Relaxed structures from a DFT study of O at the coincidence interface of Rh(111) with N-terminated WC-type TaN(0001)

They can include metastable forms and reference structures, such as a clean host or a free molecule. Learned potentials proposed many of the starting structures, and made any amorphous part.

A periodic cell (N52ORh95Ta39), relaxed in r2SCAN with the first 42 atoms held:
187
Lattice="10.7495 0 0 -5.3747 9.3093 0 -5.3747 3.1031 22.7178" pbc="T T T"
Ta 5.364 3.093 19.242
Ta -2.479 3.802 19.221
Ta 3.282 5.258 19.212
Ta -4.564 5.951 19.209
Ta -1.654 6.655 19.212
Ta 1.223 7.398 19.221
Ta -6.622 8.13 19.209
Ta -3.706 8.823 19.209
Ta -0.821 9.541 19.242
Ta -8.687 10.27 19.242
Ta -5.771 10.991 19.212
Ta -2.888 11.704 19.221
Ta 0.41 4.532 19.253
N -2.947 5.473 20.343
N 2.905 6.968 20.343
N -4.964 7.635 20.312
N -4.101 10.463 20.343
N -0.821 3.292 20.441
N 2.099 4.085 20.441
N -5.826 4.811 20.35
N -0.047 6.218 20.441
N -2.087 8.3 20.35
N 0.832 9.041 20.45
N -6.979 9.793 20.35
N -1.27 11.221 20.45
N -9.081 11.952 20.45
Rh 0.444 7.637 22.11
Rh -7.671 12.317 22.11
Rh -2.291 12.259 22.11
Rh 1.814 5.198 22.228
Rh -6.22 5.251 22.236
Rh -3.533 5.37 22.234
Rh -0.868 5.414 22.228
Rh -7.641 7.527 22.234
Rh -2.272 7.739 22.236
Rh -9.038 9.901 22.182
Rh -6.401 9.914 22.236
Rh -3.719 10.006 22.234
Rh -0.965 10.03 22.182
Rh -10.265 12.283 22.182
Rh -5.089 12.293 22.228
Rh -4.964 7.635 22.28
Rh 8.487 1.438 1.686
Rh 0.442 1.453 1.692
Rh 3.115 1.468 1.674
Rh 5.781 1.451 1.693
Rh -0.927 3.766 1.704
Rh 1.757 3.796 1.702
Rh 4.44 3.804 1.683
Rh 7.125 3.754 1.675
Rh -2.302 6.083 1.693
Rh 0.387 6.101 1.701
Rh 3.077 6.136 1.688
Rh 5.766 6.099 1.659
Rh -3.606 8.434 1.657
Rh -0.963 8.425 1.681
Rh 1.726 8.443 1.673
Rh 4.435 8.455 1.658
Rh -4.965 7.682 3.847
Rh -0.949 0.689 3.866
Rh 1.742 0.698 3.882
Rh 4.434 0.698 3.867
Rh 7.116 0.692 3.864
Rh -2.292 3.016 3.879
Rh 0.4 3.019 3.885
Rh 3.098 3.018 3.871
Rh 5.783 3.018 3.866
Rh -3.636 5.348 3.874
Rh -0.95 5.347 3.881
Rh 4.446 5.349 3.862
Rh 1.75 5.353 3.878
Rh -2.286 7.68 3.875
Rh 0.4 7.682 3.867
Rh 3.096 7.681 3.865
Rh 3.084 4.572 6.042
Rh 4.429 2.249 6.08
Rh -0.948 2.265 6.069
Rh 1.747 2.259 6.064
Rh 7.113 2.262 6.091
Rh -2.297 4.579 6.078
Rh 0.399 4.589 6.069
Rh 5.761 4.581 6.081
Rh -3.649 6.911 6.052
Rh -0.953 6.912 6.053
Rh 1.733 6.924 6.055
Rh 4.417 6.92 6.052
Rh -4.98 9.245 6.06
Rh -2.288 9.236 6.064
Rh 0.392 9.245 6.076
Rh 3.078 9.25 6.076
Rh 3.061 6.099 8.151
Rh 0.392 6.181 8.239
Rh 5.784 6.155 8.239
Rh -3.643 8.493 8.235
Rh 4.43 8.481 8.242
Rh 0.352 1.521 8.263
Rh 3.055 1.497 8.28
Rh 5.765 1.497 8.262
Rh 8.441 1.515 8.277
Rh 1.71 3.794 8.278
Rh 4.418 3.769 8.275
Rh 7.105 3.841 8.285
Rh -0.972 3.874 8.284
Rh -2.283 6.188 8.251
Rh -0.938 8.508 8.269
Rh 1.744 8.49 8.259
O 2.653 5.804 10.042
Rh -3.587 5.451 10.449
Rh -0.842 5.552 10.419
Rh -4.972 7.72 10.381
Rh -2.291 7.798 10.409
Rh -6.381 10.019 10.443
Rh -3.727 10.07 10.41
Rh 5.828 3.04 10.488
Rh -2.284 3.143 10.55
Rh 0.309 3.172 10.456
Rh 4.5 5.276 10.471
Rh 3.09 7.663 10.485
Rh 0.435 7.808 10.507
Rh 1.748 10.031 10.463
Rh -1.001 10.124 10.505
Rh 2.911 3.059 10.558
N 4.148 1.869 12.235
N 7.049 2.603 12.192
N -0.818 3.253 12.212
N 2.119 3.967 12.239
N -0.026 6.157 12.21
N 0.831 9.012 12.2
N 4.966 4.792 12.308
N -2.927 5.461 12.311
N 2.92 6.953 12.337
N -2.098 8.277 12.315
N -6.99 9.759 12.305
N -4.095 10.422 12.325
N -4.953 7.616 12.35
Ta 2.509 2.353 13.442
Ta 5.388 3.068 13.428
Ta -2.47 3.772 13.431
Ta 0.432 4.488 13.375
Ta 3.284 5.208 13.418
Ta -1.633 6.619 13.432
Ta 1.224 7.353 13.418
Ta -0.806 9.504 13.418
Ta 2.067 10.24 13.416
Ta -5.764 10.956 13.441
Ta -4.546 5.921 13.46
Ta -6.617 8.098 13.457
Ta -3.698 8.79 13.463
N -3.715 2.593 14.905
N -0.813 3.312 14.908
N 2.072 4.034 14.916
N 4.964 4.739 14.927
N -2.885 5.442 14.932
N 0.003 6.168 14.909
N 2.881 6.899 14.933
N -4.959 7.61 14.945
N -2.051 8.325 14.932
N 0.824 9.045 14.904
N -7.033 9.771 14.929
N -4.117 10.482 14.94
N -1.221 11.196 14.917
Ta 2.489 2.37 16.332
Ta 5.379 3.08 16.332
Ta -2.475 3.792 16.328
Ta 0.417 4.513 16.323
Ta 3.304 5.232 16.324
Ta -4.546 5.94 16.331
Ta -1.648 6.654 16.326
Ta 1.237 7.379 16.324
Ta -6.619 8.099 16.331
Ta -3.711 8.811 16.332
Ta -0.821 9.528 16.331
Ta 2.067 10.244 16.328
Ta -5.78 10.963 16.328
N -0.815 3.328 17.74
N 2.063 4.054 17.74
N 4.954 4.753 17.729
N -2.895 5.455 17.723
N -0.004 6.182 17.739
N 2.877 6.919 17.721
N -4.961 7.623 17.717
N -2.055 8.336 17.73
N -7.032 9.783 17.729
N -4.115 10.496 17.724
N -3.719 2.604 17.752
N 0.821 9.059 17.751
N -1.233 11.209 17.753

A periodic cell (N52ORh95Ta39), relaxed in r2SCAN with the first 42 atoms held:
187
Lattice="10.7495 0 0 -5.3747 9.3093 0 -5.3747 3.1031 22.7178" pbc="T T T"
Ta 5.364 3.093 19.242
Ta -2.479 3.802 19.221
Ta 3.282 5.258 19.212
Ta -4.564 5.951 19.209
Ta -1.654 6.655 19.212
Ta 1.223 7.398 19.221
Ta -6.622 8.13 19.209
Ta -3.706 8.823 19.209
Ta -0.821 9.541 19.242
Ta -8.687 10.27 19.242
Ta -5.771 10.991 19.212
Ta -2.888 11.704 19.221
Ta 0.41 4.532 19.253
N -2.947 5.473 20.343
N 2.905 6.968 20.343
N -4.964 7.635 20.312
N -4.101 10.463 20.343
N -0.821 3.292 20.441
N 2.099 4.085 20.441
N -5.826 4.811 20.35
N -0.047 6.218 20.441
N -2.087 8.3 20.35
N 0.832 9.041 20.45
N -6.979 9.793 20.35
N -1.27 11.221 20.45
N -9.081 11.952 20.45
Rh 0.444 7.637 22.11
Rh -7.671 12.317 22.11
Rh -2.291 12.259 22.11
Rh 1.814 5.198 22.228
Rh -6.22 5.251 22.236
Rh -3.533 5.37 22.234
Rh -0.868 5.414 22.228
Rh -7.641 7.527 22.234
Rh -2.272 7.739 22.236
Rh -9.038 9.901 22.182
Rh -6.401 9.914 22.236
Rh -3.719 10.006 22.234
Rh -0.965 10.03 22.182
Rh -10.265 12.283 22.182
Rh -5.089 12.293 22.228
Rh -4.964 7.635 22.28
Rh 0.448 1.404 1.69
Rh 3.119 1.425 1.673
Rh 5.786 1.413 1.694
Rh 8.493 1.394 1.682
Rh -0.92 3.723 1.697
Rh 7.13 3.712 1.675
Rh 1.763 3.756 1.705
Rh 4.443 3.762 1.686
Rh -2.295 6.037 1.69
Rh 0.395 6.066 1.704
Rh 3.083 6.096 1.69
Rh 5.771 6.053 1.655
Rh -3.602 8.383 1.657
Rh -0.952 8.383 1.685
Rh 1.731 8.404 1.677
Rh 4.441 8.409 1.655
Rh -0.935 0.615 3.862
Rh 1.757 0.619 3.875
Rh 4.444 0.629 3.864
Rh 7.128 0.624 3.87
Rh -2.276 2.946 3.864
Rh 0.413 2.944 3.875
Rh 3.104 2.946 3.878
Rh 5.792 2.948 3.873
Rh -3.623 5.278 3.873
Rh -0.935 5.272 3.873
Rh 1.763 5.282 3.886
Rh 4.452 5.277 3.865
Rh -4.961 7.603 3.856
Rh -2.274 7.607 3.865
Rh 0.414 7.61 3.881
Rh 3.107 7.608 3.87
Rh 4.44 6.822 6.048
Rh -0.928 2.166 6.056
Rh 1.769 2.155 6.079
Rh 4.443 2.156 6.08
Rh 7.124 2.161 6.092
Rh -2.277 4.475 6.06
Rh 0.414 4.483 6.056
Rh 3.096 4.484 6.066
Rh 5.778 4.479 6.072
Rh -3.617 6.806 6.055
Rh -0.926 6.816 6.065
Rh 1.754 6.825 6.07
Rh -4.95 9.145 6.055
Rh -2.265 9.138 6.056
Rh 0.418 9.148 6.073
Rh 3.103 9.16 6.066
Rh 0.371 1.358 8.246
Rh -0.952 3.72 8.248
Rh 0.473 6.021 8.248
Rh 3.126 5.998 8.245
Rh 5.788 6.031 8.237
Rh -2.257 6.054 8.235
Rh 4.439 8.35 8.232
Rh 3.043 1.371 8.316
Rh 5.829 1.399 8.305
Rh 8.441 1.391 8.272
Rh 1.761 3.647 8.266
Rh 4.446 3.69 8.288
Rh 7.122 3.726 8.277
Rh -3.632 8.344 8.251
Rh -0.889 8.285 8.279
Rh 1.795 8.338 8.289
O -0.931 9.866 9.454
Rh 0.291 2.903 10.414
Rh 1.848 5.088 10.428
Rh 4.503 5.211 10.43
Rh -3.554 5.344 10.42
Rh -0.853 5.322 10.375
Rh 3.142 7.49 10.427
Rh -4.971 7.577 10.392
Rh -2.247 7.635 10.445
Rh -6.409 9.881 10.411
Rh 5.834 2.946 10.544
Rh -2.289 3.035 10.527
Rh -3.762 9.898 10.488
Rh 1.733 9.87 10.501
Rh 3.102 2.784 10.569
Rh 0.543 7.471 10.598
N 4.108 1.978 12.212
N 7.024 2.656 12.212
N -0.828 3.308 12.226
N -0.044 6.27 12.22
N 0.8 9.081 12.178
N 2.091 4.148 12.252
N 4.931 4.856 12.32
N -2.962 5.49 12.315
N 2.916 6.987 12.328
N -2.068 8.386 12.26
N -6.97 9.795 12.312
N -4.128 10.502 12.319
N -4.981 7.654 12.353
Ta 2.484 2.435 13.429
Ta 5.357 3.125 13.418
Ta -2.478 3.82 13.431
Ta 0.393 4.563 13.402
Ta -1.673 6.693 13.422
Ta 1.217 7.438 13.428
Ta -3.698 8.846 13.431
Ta -0.829 9.595 13.383
Ta 2.058 10.283 13.412
Ta 3.277 5.285 13.457
Ta -4.559 5.98 13.465
Ta -6.63 8.156 13.465
Ta -5.78 11.019 13.454
N -3.725 2.631 14.907
N -0.826 3.36 14.919
N 2.053 4.085 14.923
N 4.95 4.779 14.938
N -2.901 5.488 14.933
N -0.018 6.219 14.907
N 2.868 6.951 14.941
N -4.963 7.655 14.944
N -2.069 8.371 14.915
N 0.817 9.093 14.9
N -7.04 9.811 14.933
N -4.123 10.529 14.931
N -1.243 11.245 14.908
Ta 2.48 2.403 16.329
Ta 5.369 3.111 16.331
Ta -2.485 3.824 16.328
Ta 0.406 4.548 16.329
Ta 3.294 5.266 16.334
Ta -4.554 5.972 16.333
Ta -1.66 6.69 16.322
Ta 1.226 7.415 16.327
Ta -6.624 8.133 16.333
Ta -3.718 8.845 16.325
Ta -0.831 9.561 16.318
Ta 2.059 10.276 16.328
Ta -5.787 10.995 16.331
N -0.822 3.347 17.742
N 2.057 4.072 17.743
N 4.95 4.772 17.732
N -2.899 5.476 17.722
N -0.011 6.204 17.741
N 2.872 6.942 17.724
N -4.964 7.645 17.717
N -2.06 8.359 17.725
N 0.813 9.08 17.75
N -7.037 9.803 17.731
N -4.119 10.516 17.723
N -3.725 2.623 17.753
N -1.239 11.227 17.75

A periodic cell (N52ORh95Ta39), relaxed in r2SCAN with the first 42 atoms held:
187
Lattice="10.7495 0 0 -5.3747 9.3093 0 -5.3747 3.1031 22.7178" pbc="T T T"
Ta 5.364 3.093 19.242
Ta -2.479 3.802 19.221
Ta 3.282 5.258 19.212
Ta -4.564 5.951 19.209
Ta -1.654 6.655 19.212
Ta 1.223 7.398 19.221
Ta -6.622 8.13 19.209
Ta -3.706 8.823 19.209
Ta -0.821 9.541 19.242
Ta -8.687 10.27 19.242
Ta -5.771 10.991 19.212
Ta -2.888 11.704 19.221
Ta 0.41 4.532 19.253
N -2.947 5.473 20.343
N 2.905 6.968 20.343
N -4.964 7.635 20.312
N -4.101 10.463 20.343
N -0.821 3.292 20.441
N 2.099 4.085 20.441
N -5.826 4.811 20.35
N -0.047 6.218 20.441
N -2.087 8.3 20.35
N 0.832 9.041 20.45
N -6.979 9.793 20.35
N -1.27 11.221 20.45
N -9.081 11.952 20.45
Rh 0.444 7.637 22.11
Rh -7.671 12.317 22.11
Rh -2.291 12.259 22.11
Rh 1.814 5.198 22.228
Rh -6.22 5.251 22.236
Rh -3.533 5.37 22.234
Rh -0.868 5.414 22.228
Rh -7.641 7.527 22.234
Rh -2.272 7.739 22.236
Rh -9.038 9.901 22.182
Rh -6.401 9.914 22.236
Rh -3.719 10.006 22.234
Rh -0.965 10.03 22.182
Rh -10.265 12.283 22.182
Rh -5.089 12.293 22.228
Rh -4.964 7.635 22.28
Rh 8.472 1.45 1.685
Rh 0.425 1.464 1.69
Rh 3.1 1.478 1.675
Rh 5.766 1.461 1.691
Rh -0.942 3.778 1.703
Rh 1.741 3.807 1.702
Rh 4.424 3.813 1.68
Rh 7.109 3.765 1.67
Rh -2.318 6.091 1.684
Rh 0.366 6.115 1.7
Rh 3.058 6.146 1.685
Rh 5.746 6.108 1.652
Rh -3.627 8.439 1.651
Rh -0.981 8.432 1.677
Rh 1.708 8.451 1.673
Rh 4.416 8.465 1.651
Rh -5.004 7.696 3.846
Rh -0.976 0.708 3.863
Rh 1.717 0.707 3.863
Rh 4.407 0.707 3.851
Rh 7.09 0.714 3.863
Rh -2.322 3.035 3.87
Rh 0.372 3.033 3.883
Rh 3.067 3.03 3.866
Rh 5.753 3.032 3.861
Rh -3.665 5.367 3.856
Rh -0.983 5.37 3.882
Rh 1.719 5.373 3.872
Rh 4.412 5.365 3.853
Rh -2.326 7.7 3.862
Rh 0.377 7.706 3.88
Rh 3.068 7.7 3.861
Rh 0.345 4.619 6.046
Rh 3.034 4.617 6.03
Rh -3.673 6.937 6.035
Rh 4.38 6.945 6.044
Rh -5.014 9.271 6.04
Rh -0.995 2.292 6.066
Rh 1.706 2.286 6.064
Rh 4.391 2.289 6.077
Rh 7.066 2.303 6.096
Rh -2.339 4.617 6.063
Rh 5.73 4.614 6.053
Rh -0.985 6.952 6.051
Rh 1.693 6.958 6.052
Rh -2.317 9.268 6.053
Rh 0.358 9.289 6.082
Rh 3.04 9.287 6.07
Rh 0.301 1.528 8.238
Rh 1.618 3.844 8.221
Rh 4.34 3.899 8.166
Rh -2.334 6.244 8.238
Rh 0.349 6.235 8.218
Rh 3.018 6.202 8.204
Rh 5.73 6.194 8.232
Rh -3.692 8.526 8.227
Rh 4.383 8.494 8.236
Rh 3.011 1.532 8.264
Rh 5.709 1.573 8.291
Rh 8.373 1.552 8.274
Rh -1.062 3.895 8.255
Rh 7.035 3.898 8.289
Rh 1.718 8.542 8.285
Rh -0.969 8.569 8.269
O 4.114 4.381 10.03
Rh 1.625 5.386 10.329
Rh 0.124 3.104 10.431
Rh -3.573 5.533 10.448
Rh -0.936 5.582 10.431
Rh 3.119 7.595 10.425
Rh -5.026 7.705 10.363
Rh -2.315 7.864 10.395
Rh -6.447 10.016 10.412
Rh -3.793 10.067 10.406
Rh 2.72 3.037 10.536
Rh -2.453 3.139 10.488
Rh 0.461 7.788 10.508
Rh 1.658 10.098 10.497
Rh -1.027 10.223 10.497
Rh 5.633 3.458 10.77
N 7.082 2.592 12.197
N 2.173 4.019 12.247
N -0.03 6.149 12.246
N 0.847 9.012 12.196
N 4.171 1.823 12.283
N -0.741 3.259 12.262
N 5.043 4.647 12.327
N -2.893 5.423 12.304
N 2.949 6.867 12.264
N -4.929 7.581 12.325
N -2.086 8.256 12.319
N -6.956 9.743 12.299
N -4.079 10.415 12.331
Ta 2.525 2.344 13.439
Ta -2.425 3.751 13.437
Ta 0.472 4.494 13.419
Ta 3.355 5.203 13.428
Ta -4.53 5.897 13.429
Ta 1.261 7.348 13.412
Ta -6.606 8.068 13.42
Ta -0.796 9.472 13.426
Ta 2.096 10.221 13.418
Ta -5.748 10.944 13.448
Ta 5.416 3.022 13.482
Ta -1.622 6.604 13.452
Ta -3.688 8.776 13.461
N -3.689 2.577 14.92
N -0.793 3.303 14.925
N 2.094 4.028 14.921
N 4.985 4.729 14.945
N -2.871 5.434 14.928
N 0.023 6.164 14.92
N 2.902 6.896 14.916
N -4.947 7.599 14.933
N -2.042 8.315 14.936
N 0.843 9.034 14.905
N -7.02 9.757 14.925
N -4.102 10.473 14.939
N -1.215 11.182 14.936
Ta 2.5 2.363 16.335
Ta -2.461 3.784 16.333
Ta 0.432 4.508 16.334
Ta 3.319 5.227 16.325
Ta -4.534 5.933 16.328
Ta -1.637 6.648 16.331
Ta 1.252 7.373 16.322
Ta -6.606 8.091 16.32
Ta -3.703 8.803 16.33
Ta -0.81 9.518 16.335
Ta 2.081 10.233 16.331
Ta -5.769 10.954 16.331
Ta 5.392 3.072 16.35
N -0.807 3.323 17.743
N 2.074 4.05 17.743
N 4.963 4.751 17.733
N -2.888 5.45 17.724
N 0.005 6.18 17.742
N 2.888 6.915 17.719
N -4.954 7.618 17.714
N -2.05 8.332 17.731
N -7.023 9.774 17.728
N -4.108 10.49 17.725
N -3.709 2.598 17.757
N 0.829 9.053 17.752
N -1.227 11.202 17.758

A periodic cell (N52ORh96Ta39), relaxed in r2SCAN with the first 42 atoms held:
188
Lattice="10.7495 0 0 -5.3747 9.3093 0 -5.3747 3.1031 22.7178" pbc="T T T"
Ta 5.364 3.093 19.242
Ta -2.479 3.802 19.221
Ta 3.282 5.258 19.212
Ta -4.564 5.951 19.209
Ta -1.654 6.655 19.212
Ta 1.223 7.398 19.221
Ta -6.622 8.13 19.209
Ta -3.706 8.823 19.209
Ta -0.821 9.541 19.242
Ta -8.687 10.27 19.242
Ta -5.771 10.991 19.212
Ta -2.888 11.704 19.221
Ta 0.41 4.532 19.253
N -2.947 5.473 20.343
N 2.905 6.968 20.343
N -4.964 7.635 20.312
N -4.101 10.463 20.343
N -0.821 3.292 20.441
N 2.099 4.085 20.441
N -5.826 4.811 20.35
N -0.047 6.218 20.441
N -2.087 8.3 20.35
N 0.832 9.041 20.45
N -6.979 9.793 20.35
N -1.27 11.221 20.45
N -9.081 11.952 20.45
Rh 0.444 7.637 22.11
Rh -7.671 12.317 22.11
Rh -2.291 12.259 22.11
Rh 1.814 5.198 22.228
Rh -6.22 5.251 22.236
Rh -3.533 5.37 22.234
Rh -0.868 5.414 22.228
Rh -7.641 7.527 22.234
Rh -2.272 7.739 22.236
Rh -9.038 9.901 22.182
Rh -6.401 9.914 22.236
Rh -3.719 10.006 22.234
Rh -0.965 10.03 22.182
Rh -10.265 12.283 22.182
Rh -5.089 12.293 22.228
Rh -4.964 7.635 22.28
Rh 5.786 6.085 1.644
Rh -3.593 8.406 1.645
Rh 0.457 1.433 1.677
Rh 5.796 1.436 1.685
Rh 8.503 1.421 1.676
Rh 3.131 1.451 1.662
Rh -0.912 3.747 1.692
Rh 7.141 3.737 1.667
Rh 1.772 3.782 1.689
Rh 4.457 3.792 1.67
Rh -2.291 6.063 1.676
Rh 0.401 6.087 1.691
Rh 3.092 6.124 1.679
Rh -0.946 8.406 1.678
Rh 1.742 8.43 1.666
Rh 4.452 8.437 1.651
Rh -0.919 0.662 3.849
Rh 1.777 0.653 3.837
Rh 4.465 0.671 3.849
Rh 3.13 2.992 3.845
Rh 4.476 5.327 3.833
Rh 7.145 0.665 3.856
Rh -2.264 2.988 3.862
Rh 0.426 2.984 3.855
Rh 5.809 2.991 3.852
Rh -3.606 5.323 3.86
Rh -0.932 5.325 3.85
Rh 1.776 5.333 3.856
Rh -4.944 7.649 3.851
Rh -2.253 7.653 3.858
Rh 0.431 7.656 3.857
Rh 3.121 7.655 3.856
Rh 1.789 2.199 5.995
Rh 5.804 4.549 6.048
Rh 0.411 4.564 5.994
Rh 3.143 4.57 5.994
Rh -3.595 6.877 6.038
Rh -0.907 6.875 6.045
Rh 4.468 6.887 6.035
Rh -4.927 9.208 6.028
Rh -2.242 9.202 6.047
Rh -0.907 2.229 6.054
Rh 4.464 2.22 6.066
Rh 7.15 2.225 6.066
Rh -2.264 4.546 6.051
Rh 1.785 6.884 6.057
Rh 0.442 9.206 6.061
Rh 3.126 9.218 6.053
Rh 1.779 3.786 7.98
Rh 5.816 1.449 8.225
Rh 0.404 1.46 8.23
Rh 4.475 3.751 8.248
Rh -2.227 6.134 8.229
Rh 0.473 6.128 8.237
Rh 5.831 6.114 8.213
Rh -3.593 8.449 8.221
Rh -0.877 8.432 8.236
Rh 1.811 8.438 8.239
Rh 4.478 8.445 8.211
Rh 3.122 1.431 8.264
Rh 8.48 1.481 8.255
Rh -0.942 3.819 8.257
Rh 7.145 3.797 8.254
Rh 3.153 6.086 8.265
O 1.765 3.774 9.886
Rh 5.824 2.978 10.432
Rh 4.619 5.277 10.386
Rh -3.515 5.413 10.418
Rh -0.8 5.476 10.423
Rh -4.916 7.665 10.368
Rh -2.237 7.72 10.41
Rh 3.231 7.677 10.38
Rh -0.859 9.908 10.407
Rh -6.357 9.966 10.405
Rh -3.692 10.002 10.436
Rh 0.116 2.969 10.533
Rh 0.552 7.672 10.486
Rh 1.784 9.963 10.464
Rh -2.384 3.085 10.579
Rh 3.238 2.779 10.658
Rh 2.099 5.421 10.856
N 7.037 2.628 12.191
N 2.824 6.895 12.246
N 0.793 9.036 12.177
N 4.128 1.924 12.25
N -0.846 3.27 12.278
N 4.91 4.819 12.321
N -2.961 5.473 12.32
N -0.101 6.16 12.258
N -4.985 7.622 12.335
N -2.117 8.296 12.304
N -6.987 9.761 12.289
N -4.117 10.47 12.325
N 2.095 4.066 12.374
Ta 5.361 3.093 13.428
Ta -2.502 3.787 13.445
Ta -1.678 6.651 13.45
Ta 1.188 7.389 13.437
Ta -6.661 8.106 13.435
Ta -0.842 9.527 13.417
Ta 2.046 10.246 13.405
Ta 2.479 2.363 13.479
Ta 0.391 4.521 13.46
Ta 3.277 5.248 13.507
Ta -4.582 5.944 13.452
Ta -3.732 8.817 13.451
Ta -5.794 10.962 13.465
N -3.736 2.603 14.908
N -0.839 3.325 14.936
N 4.942 4.757 14.947
N -2.913 5.459 14.941
N -0.024 6.189 14.933
N 2.857 6.927 14.934
N -4.984 7.63 14.936
N -2.074 8.344 14.933
N 0.805 9.061 14.902
N -7.049 9.774 14.923
N -4.134 10.496 14.949
N -1.242 11.208 14.925
N 2.048 4.052 14.97
Ta 2.475 2.379 16.348
Ta 5.365 3.089 16.336
Ta -2.493 3.802 16.335
Ta -4.563 5.953 16.333
Ta -1.668 6.668 16.334
Ta 1.22 7.394 16.331
Ta -6.634 8.111 16.326
Ta -3.728 8.822 16.331
Ta -0.836 9.538 16.331
Ta 2.052 10.253 16.326
Ta -5.797 10.971 16.337
Ta 0.399 4.526 16.35
Ta 3.289 5.246 16.351
N -0.828 3.332 17.748
N 4.949 4.759 17.735
N -2.906 5.462 17.726
N -0.015 6.193 17.747
N 2.868 6.932 17.727
N -4.972 7.631 17.716
N -2.066 8.345 17.731
N -7.043 9.787 17.73
N -4.126 10.499 17.728
N -3.729 2.608 17.753
N 2.053 4.058 17.754
N 0.812 9.067 17.752
N -1.239 11.213 17.756
